Computed values

formula; system; functional; remark; mean bond distance of the stretching bonds [Å]; Cartesian IFC between the bonded atoms in the bond direction [eV/Å²]; d(H···O) [Å]
Q³ α-cristobalite SiO2(101) surface (4.9 SiOH nm⁻²); band of the O-H stretch of hydrogen-bonded OH2 bonded to Mg (one mode per cell) at the reacting site before the step Mg-O-H* + Hf(NMe2)4 → Mg-O-Hf(NMe2)3* + HNMe2 (earlier: MgCp2 binds at O-H and loses Cp as CpH, then H2O replaces the grafted group's Cp with OH, releasing CpH), A_cell = 1.6 nm²; r²SCAN+rVV10; other bonds also changed, which the equation doesn't show; 0.991; 36.8; 1.69